* V$_{2}$MgS$_{3}$ (P6$_{3}$/mmc, No. 194): r2SCAN maximum local magnetic moment 2.30 Bohr magnetons, saturation magnetization 0.00 T, energy change from FM to the most stable non-FM ordering -232 meV per magnetic atom
* NO$_{2}$(102) (Pnma, No. 62): r2SCAN+rVV10 (remark: perhaps lowered by a distortion) surface formation energy 0.1 J/m^2